Computed values

[PBEsol (partly with r2SCAN force constants) + T-matrix and Boltzmann transport] 4H-SiC [P63mc], Re on Si's site, 4H polytype, hexagonal (h) Si site, charge +1, 2 unpaired electrons, no free-carrier scattering, averaged over directions (remark: the same calculation in r2SCAN missed its lab check on dopants that give free carriers; the defect's scattering is probably a little low; leaves out scattering by the defect's spin or reorientation; rough, as it's largely extrapolated to long waves; from a small supercell, whose images affect the defect strongly): κL at 300 K with 1 × 10²¹ defects/cm³ = 35.8 W/m·K
[PBE0-D3(BJ)//ωB97X-D3(BJ)] gas-phase ion-pair formation e⁻ + Y(NH2)(NEtMe)2 → Y(NH2)(NEtMe)⁻ + NEtMe⁺ (rearranged) + e⁻ (remark: not checked against measurements): thermochemical threshold at 0 K = 8.04 eV
[r2SCAN ΔSCF on r2SCAN+rVV10 geometries] (0001) face of hexagonal-phase La2O3 after hydroxylation, with OH at an areal density of 10.0 nm⁻², C atom (in C4H10AlO; bonded to 3 H and Al) of the adsorbed product of the step O-H* + AlMe2(OiPr) → O-AlMe(OiPr)* + CH4, θ = 0.83 nm⁻² (remark: its lab check passed, but had no case like this; one of several forms of this termination; the surface is metastable, as it has a lower form; the product may have lower forms; a little less sure, as it converged slowly): EB(C 1s) (adsorbate-free surface E_vac = 0, calibrated to one experimental line) = 287.65 eV
[r2SCAN+rVV10] 3-atom Fe cluster supported on α-cristobalite SiO2(101) with a single-silanol density of 4.9 nm⁻² (remark: this method missed its lab check; reactions weren't searched for, so a lower one may exist): energy of the configuration with broken surface bonds relative to the lowest-energy intact one = -1.50 eV
[optB88-vdW//rev-vdW-DF2] reaction Al(CH3)3I* + Cu* → Al(CH3)2I* + Cu(CH3)* on Cu(111) (remark: this method puts whole depositions too far uphill; an adsorbate has partly split): reaction energy at infinite separation of the adsorbed species = -0.41 eV
[r2SCAN+rVV10] zinc blende ZnS with Mg on 8.33% of the cation sites, stress-free, one quasi-random Zn44Mg4S48 cell: volume per cation = 39.19 Å^3
[r2SCAN+rVV10] single Ti adatom on Rh(111) with both in-plane lattice constants reduced by 3% (remark: this method missed its lab check on metal adatoms; the slab's magnetism may be an artefact): adatom adsorption energy, E_ads = E(slab+atom) − E(slab) − E(atom) = -6.062 eV
[HSE06] monoclinic HfO2 [P21/c], Mg on Hf's site next to W on Hf's site, charge +1, spin 1/2, about C1 symmetry, nucleus: O with 3 Hf at 2.03 to 2.14 Å, 2.79 Å from the atom with the most spin (remark: this charge is never the stable one): Fermi contact hyperfine coupling a_iso of ¹⁷O = -7.15 MHz, ¹⁷O anisotropic HFCC A_aniso (A∥ = A_iso + 2A_aniso) = -6.65 MHz, quadrupolar coupling constant χ of oxygen-17 = -1.15 MHz, EFG asymmetry parameter η = 0.46, spin-up minus spin-down electron count in the atom's Voronoi cell = 0.037 electrons, s-orbital spin population in the atom's PAW sphere = 0.001 electrons
[HISS] O interstitial close to the Si(001)/HfSiO4 interface, 0.5 Å into the Si from interface 2, the lower (001) face of Si against HfSiO4, bonded to 2 Si at charge 0 (remark: one site in one model; shallow levels aren't counted): Fermi-level-independent charge state within the band gap of Si = 0.00 e
[RPBE on r2SCAN+rVV10 geometries] orthorhombic (Pca2_1) ZrO2(001) ferroelectric capacitor with Ti-terminated TiN(111) electrodes at zero bias, 8 cation planes thick, rock-salt TiN strained to fit the film, abrupt single-domain model, polarization counted from cubic fluorite, with 1 O removed for each outermost cation at its top interface, polarized away from the top interface (remark: the same calculation in HSE06 missed its lab check; a band edge is near the Fermi level in r2SCAN+rVV10, so carriers may spill into the film; electrons in the film probably pin an interface's barrier): n-type SBH (polarization away from the interface) = 0.97 eV, Schottky barrier for electrons ΦBn (P toward the contact) = 0.25 eV, hole injection barrier at the electrode from which the polarization points away = 3.01 eV, Φp (P pointing toward the interface) = 3.73 eV
[RPBE] tantalum trialuminide [I4/mmm, tetragonal], D0₂₂, isotropic in-plane tension of (110), free to relax along the normal: average in-plane true stress at 12% biaxial strain = 20.7 GPa
[HISS] an O vacancy near the interface of amorphous Al2O3 on monolayer MoS2, 3.7 Å into the amorphous Al2O3 from interface 1, at a site bonded to 3 Al (remark: one site in one model; shallow levels aren't counted; includes a wider rearrangement of the stack; the defect moves or rebonds away from this site; a lower structure may be missing): stable charge state across the band gap of monolayer MoS2 = 2 e
[r2SCAN] extra Sr atom in amorphous hydrogenated SiC (SiC:H) containing 42% H, total cell charge 0, mean over cells of the lowest-energy site (remark: the glass is a bond-switching model): net magnetic moment (spin) = 0.0 μ_B
[r2SCAN] amorphous In-Ga-Zn-O (In:Ga:Zn = 5:1:3), O atom (bonded to 2 In and 2 Zn; 2.95 Å from the defect) at interstitial H (charge -1; as H on metal; nearest metals In at 1.8 Å, In at 1.9 Å, Zn at 2.7 Å, Zn at 3.4 Å and In at 3.4 Å) (remark: not checked against measurements; a learned potential made the glass; usually not the lowest form at this charge; includes a lasting rearrangement of the glass; without the cell's charged background, about 0.2 eV higher per unit of positive charge; with the core hole its sign may differ): initial-state oxygen 1s core-electron binding energy minus its mean value in the film without defects = 0.06 eV, initial-state oxygen 1s core-electron binding energy minus that of the same atom without the defect = 0.34 eV
[HSE06-D3(BJ)//r2SCAN+rVV10] a-Si3N4 with 4.3 NH2/nm² and 4.3 NH/nm², etch step (*N)2Si(OH)2 + H2O(g) + H2O(g) → (*N)Si(OH)3 + *NH + H2O(g) (H2O breaking the Si-N back bond, with a second H2O as the proton's relay; once the site has reacted with 1 H2O), Si site, starting coordination 2 O (1.65, 1.66 Å) + 2 N (1.74, 1.74 Å), rupture of the 1.74 Å bond, lateral cell area 1.16 nm² (remark: not checked against measurements; its edge-sharing tetrahedra may be unusually reactive; one patch of a glass that a learned potential made; one site of one small amorphous model; the surface is metastable, as it has a lower form): overall reaction energy (isolated reactants to isolated products) = -0.23 eV, energy of the adsorbed products relative to the separated reactants = -0.56 eV
[r2SCAN+rVV10] La2Si2O7 glass, reaction Si-O + HBr → Si-Br + H-O of one molecule with one Si-O bond, initial state with the molecule next to one 1.66 Å bond chosen for a low-lying TS, where the attacked Si has 4 O neighbors and the leaving O has 2 Si, at 123° to that bond (remark: a learned potential made the glass; other bonds change too; the molecule is no longer intact at the start): Si···O separation of the attacked centre and the leaving atom = 1.74 Å, distance from the molecule-derived Br to the attacked Si site = 3.31 Å, distance between the Br of the molecule and the transferred H = 1.81 Å, separation between the departing oxygen and the hydrogen being transferred = 1.05 Å